{"compound": "PtSSb", "space_group": "P213", "method": "r²SCAN, from the optical spectrum", "ωp,intra [eV]": 2.64}
{"compound": "GeHg6Se", "space_group": "P3m1", "method": "r²SCAN+rVV10, from the optical spectrum", "ωp,intra [eV]": 3.16}
{"compound": "AcGeTe6", "space_group": "Cm", "system": "wavelength: 633, thickness: 10", "method": "r²SCAN+D4, from the optical spectrum", "ωp,intra [eV]": 5.41}
{"compound": "AgAl2Ca", "space_group": "R-3m", "system": "wavelength: 350, thickness: 10", "method": "PBEsol, from the optical spectrum", "ωp,intra [eV]": 4.48}
{"compound": "AuSb6Sn3", "space_group": "R-3m", "method": "r²SCAN, from the optical spectrum", "ωp,intra [eV]": 6.54}
{"compound": "Bi2KPo2", "space_group": "R-3m", "method": "r²SCAN+rVV10, from the optical spectrum", "ωp,intra [eV]": 3.63}
{"compound": "CScTc3", "space_group": "Pm-3m", "system": "wavelength: 450, thickness: 10", "method": "PBEsol, from the optical spectrum", "ωp,intra [eV]": 5.01}
{"compound": "BiPbPo", "space_group": "P4/nmm", "system": "wavelength: 250, thickness: 10", "method": "r²SCAN, from the optical spectrum", "ωp,intra [eV]": 5.94}